First-principles data

LDA run on monoclinic IrCo5 (C2/m) finished: magnetic moment = 1.19 μB per atom
optB86b-vdW run on rhombohedral ReNa2Cl6 (R-3), lattice fixed to that of ReAg2Cl6 finished: magnetic moment = 0.33 μB per atom
PBEsol run on monoclinic ordered MnSe0.5Te0.5 (P2/m), uniaxial strain ∥ [001]: +3%, transverse dimensions constant finished: magnetic moment = 0.00 μB per atom
PBEsol run on CsMnCl3 (R-3m), -3% uniaxial strain along [1-100] (remark: not the ground state) finished: magnetic moment = 1.00 μB per atom